DFT results

Crystal	System	Theory	Remark	Electron affinity from the bulk CBM, averaged over both surfaces [eV]
freestanding (101)-oriented tetragonal HfO2 (P42/nmc) thin film with a thickness of 5 cation layers	4 oxygen per 45 Å² of each face exchanged for 2 fluorine apiece, indices for lattice parameters 3.6, 3.6 and 5.2 Å	one-shot HSE06 on r²SCAN+rVV10 orbitals and geometries	not checked against measurements; it may have no barrier to the lower form; only metastable; the k-mesh can miss a band edge	4.15